First-principles data

formula	space group	theory	remark	result
TiMgCu2Se4	I-42m, tetragonal	DFT-r2SCAN	signs depend on the cell's orientation	ionic part of the EO coefficient r63 0.39 pm/V; ionic part of the EO coefficient r41 0.92 pm/V
WPdBaO6	P312, trigonal	DFT-r2SCAN	signs depend on the cell's orientation	ionic part of the EO coefficient r22 1.92 pm/V; ionic part of the EO coefficient r41 -0.78 pm/V
Ti2ZrPb3O9	Pmm2, orthorhombic	DFT-r2SCAN	signs depend on the cell's orientation	ionic part of the EO coefficient r51 -33.1 pm/V; ionic part of the EO coefficient r42 -19.7 pm/V; ionic part of the EO coefficient r13 -5.55 pm/V; ionic part of the EO coefficient r23 -5.58 pm/V; ionic part of the EO coefficient r33 -3.70 pm/V
BeCdTe2	Cm, monoclinic	r2SCAN and r2SCAN+rVV10	signs depend on the cell's orientation	ionic part of the EO coefficient r11 -0.31 pm/V; ionic part of the EO coefficient r42 0.73 pm/V; ionic part of the EO coefficient r31 0.28 pm/V; ionic part of the EO coefficient r33 -0.24 pm/V; ionic part of the EO coefficient r53 -0.05 pm/V; ionic part of the EO coefficient r23 -0.40 pm/V
P2TeSe6	R3, rhombohedral	r2SCAN and r2SCAN+rVV10	signs depend on the cell's orientation	ionic part of the EO coefficient r33 -0.81 pm/V; ionic part of the EO coefficient r22 1.24 pm/V; ionic part of the EO coefficient r41 1.96 pm/V; ionic part of the EO coefficient r51 -0.35 pm/V; ionic part of the EO coefficient r13 -0.12 pm/V; ionic part of the EO coefficient r11 -0.14 pm/V
AgIn4GaSe8	P-42m	r2SCAN and r2SCAN+rVV10	signs depend on the cell's orientation	ionic part of the EO coefficient r41 1.63 pm/V; ionic part of the EO coefficient r63 0.80 pm/V
K2PbP4O12	I-4	DFT-r2SCAN	signs depend on the cell's orientation	ionic part of the EO coefficient r13 3.31 pm/V; ionic part of the EO coefficient r63 2.68 pm/V; ionic part of the EO coefficient r41 1.45 pm/V; ionic part of the EO coefficient r51 1.32 pm/V
Hf3GeO8	I-42m, tetragonal	DFT-r2SCAN	signs depend on the cell's orientation	ionic part of the EO coefficient r41 -0.99 pm/V; ionic part of the EO coefficient r63 -0.60 pm/V
VSrTlO4	P212121, orthorhombic	DFT-r2SCAN	signs depend on the cell's orientation	ionic part of the EO coefficient r41 -0.33 pm/V; ionic part of the EO coefficient r52 -0.18 pm/V; ionic part of the EO coefficient r63 0.07 pm/V
SbBO3	Cc, monoclinic	r2SCAN and r2SCAN+rVV10	signs depend on the cell's orientation	ionic part of the EO coefficient r33 -4.73 pm/V; ionic part of the EO coefficient r51 -2.63 pm/V; ionic part of the EO coefficient r13 -2.56 pm/V; ionic part of the EO coefficient r23 -2.57 pm/V; ionic part of the EO coefficient r42 -1.74 pm/V; ionic part of the EO coefficient r21 -0.77 pm/V
SrAsO3	P1, triclinic	DFT-r2SCAN	signs depend on the cell's orientation	ionic part of the EO coefficient r41 -1.98 pm/V; ionic part of the EO coefficient r52 -0.90 pm/V; ionic part of the EO coefficient r63 -0.75 pm/V; ionic part of the EO coefficient r32 0.68 pm/V; ionic part of the EO coefficient r62 -0.40 pm/V; ionic part of the EO coefficient r11 0.79 pm/V
C2H4AgN5O5	Cc	r2SCAN and r2SCAN+rVV10	signs depend on the cell's orientation	ionic part of the EO coefficient r11 2.83 pm/V; ionic part of the EO coefficient r53 -3.04 pm/V; ionic part of the EO coefficient r42 2.68 pm/V; ionic part of the EO coefficient r51 1.29 pm/V; ionic part of the EO coefficient r31 -1.88 pm/V; ionic part of the EO coefficient r33 -0.56 pm/V
AgZnVO4	I-4	DFT-r2SCAN	signs depend on the cell's orientation	ionic part of the EO coefficient r13 4.14 pm/V; ionic part of the EO coefficient r41 0.89 pm/V; ionic part of the EO coefficient r63 0.15 pm/V; ionic part of the EO coefficient r51 1.70 pm/V
CuLa3SiS7	P63, hexagonal	DFT-r2SCAN	signs depend on the cell's orientation	ionic part of the EO coefficient r33 1.04 pm/V; ionic part of the EO coefficient r51 0.03 pm/V; ionic part of the EO coefficient r13 0.00 pm/V; ionic part of the EO coefficient r41 -0.16 pm/V
ZnIn2SnP4	I-42m	DFT-r2SCAN	signs depend on the cell's orientation	ionic part of the EO coefficient r63 0.68 pm/V; ionic part of the EO coefficient r41 0.70 pm/V
NO3Br	P212121, orthorhombic	r2SCAN and r2SCAN+rVV10	signs depend on the cell's orientation	ionic part of the EO coefficient r41 0.00 pm/V; ionic part of the EO coefficient r52 0.04 pm/V; ionic part of the EO coefficient r63 0.89 pm/V
LiNbO3-type SnMgO3	-	DFT-r2SCAN	signs depend on the cell's orientation	ionic part of the EO coefficient r13 -2.40 pm/V; ionic part of the EO coefficient r22 -0.08 pm/V; ionic part of the EO coefficient r33 -1.20 pm/V; ionic part of the EO coefficient r51 -0.06 pm/V
ordered Ga0.5Al0.5Sb	P-4m2, tetragonal	r2SCAN and r2SCAN+rVV10	signs depend on the cell's orientation	ionic part of the EO coefficient r51 -0.79 pm/V; ionic part of the EO coefficient r13 -0.80 pm/V
Ca4P2Te	I-42d	r2SCAN and r2SCAN+rVV10	signs depend on the cell's orientation	ionic part of the EO coefficient r41 -0.97 pm/V; ionic part of the EO coefficient r63 -0.80 pm/V
KGe3TaO9	P-6c2, hexagonal	DFT-r2SCAN	signs depend on the cell's orientation	ionic part of the EO coefficient r22 -0.55 pm/V
Al2GeO4	Ama2, orthorhombic	DFT-r2SCAN	signs depend on the cell's orientation	ionic part of the EO coefficient r13 2.16 pm/V; ionic part of the EO coefficient r51 2.07 pm/V; ionic part of the EO coefficient r23 1.55 pm/V; ionic part of the EO coefficient r33 0.40 pm/V; ionic part of the EO coefficient r42 0.76 pm/V
CuAu-ordered GaAs0.5P0.5	P-4m2, tetragonal	DFT-r2SCAN	signs depend on the cell's orientation	ionic part of the EO coefficient r51 0.67 pm/V; ionic part of the EO coefficient r13 0.69 pm/V
PtNa2F6	P321, trigonal	DFT-r2SCAN	signs depend on the cell's orientation	ionic part of the EO coefficient r41 -0.64 pm/V; ionic part of the EO coefficient r11 0.11 pm/V
Cd2Mg2TeSe3	C2, monoclinic	r2SCAN and r2SCAN+rVV10	signs depend on the cell's orientation	ionic part of the EO coefficient r61 -0.44 pm/V; ionic part of the EO coefficient r43 0.26 pm/V; ionic part of the EO coefficient r32 0.25 pm/V; ionic part of the EO coefficient r12 -0.29 pm/V; ionic part of the EO coefficient r41 0.46 pm/V; ionic part of the EO coefficient r52 0.21 pm/V